First-principles data

PET-OMat-S (machine-learned potential) predicts that LaCu2AsP (Fmm2) has an energy relative to the Cmcm ordering of -4.114 meV atom⁻¹.

PET-MAD-S 1.6 (machine-learned potential) gives BaSrGa2 (P-1) (P-1 order with 67% unlike pairs) (remark: doubtful: the cells may differ in a second way, such as a distortion that only some of them made, so their differences needn't come from the stated change) an energy relative to the Cmcm ordering of -7.026 meV atom⁻¹.

DFT-HSE06 predicts that BaCaZnSe3 (P1) (P1 order with 67% unlike pairs) (remark: doubtful: it includes the strain energy of another functional's geometry) has an energy relative to the Cmcm ordering of 88.48 meV atom⁻¹.

DFT-r2SCAN predicts that TlInCuCl2Br2 (I4mm) (remark: doubtful: it includes the strain energy of another functional's geometry) has an energy relative to the Cmcm ordering of -1.367 meV atom⁻¹.

SevenNet-l3i5 (machine-learned potential) gives AgNCO (P-1) (remark: doubtful: it includes the strain energy of another functional's geometry) an energy relative to the Cmcm ordering of 1.250 meV atom⁻¹.

r2SCAN+D3(BJ)-ATM predicts that Rh3Cu2Ag2 (I4mm) (remark: doubtful: it includes the strain energy of another functional's geometry) has an energy relative to the Cmcm ordering of -23.70 meV atom⁻¹.

vdW-DF-C09 predicts that BaSrIrO4 (Cmmm) (remark: doubtful: it includes the strain energy of another functional's geometry) has an energy relative to the Cmcm ordering of -7.109 meV atom⁻¹.